{"compound": "beta-MgMoO4", "system": "substitutional Cu on the Mo site (Cu_Mo) (site 1 of 2), 1 in 4", "method": "r2SCAN", "a-axis lattice constant [Å]": 10.71, "length of lattice vector b [Å]": 8.700, "unit cell dimension c [Å]": 6.952, "mean distance between the dopant and its 4 nearest neighbours [Å]": 1.789, "change in average atomic volume [%]": -3.468}
{"compound": "ordered Sc0.5In0.5N(100) surface", "space_group": "Pmma", "system": "11.3 Å film", "method": "HISS", "electron affinity [eV]": 3.38}
{"compound": "magnesium vanadium oxide MgV4O10", "space_group": "Amm2", "system": "substitutional W on the vanadium site (W_V) (9-fold site), 1 in 12", "method": "HSE06", "substitution energy E_sub [eV]": 1.73}
{"compound": "iron cobalt silicide Fe4CoSi", "system": "thin (101)-oriented layer, about 11 Å thick (on the ordered crystal's own axes)", "method": "r2SCAN", "theoretical band gap [eV]": 0.00}
{"compound": "CsBC2F8(010) surface", "space_group": "P21/m", "system": "11.3 Å film", "method": "PET-MAD-S 1.6 (machine-learned potential)", "surface energy [J/m²]": 0.12}
{"compound": "K2NaSbO4", "space_group": "I-4", "method": "PBEsol", "K_0 [GPa]": 28}
{"compound": "strontium palladium telluride SrPdTe", "space_group": "I41md", "system": "(110)-oriented surface, 9.4 Å film", "method": "HSE06", "surface energy [J/m²]": 0.51}
{"compound": "MgH2OCl2", "space_group": "Pnma", "system": "(100) surface, 4.4 Å film", "method": "BLYP", "E_vac − E_VBM [eV]": 6.75}